[DFT-r2SCAN] Si2SO3 (space group P1), P1 order with 42% unlike pairs: energy relative to the C2 order with 54% unlike pairs = 11.58 meV/atom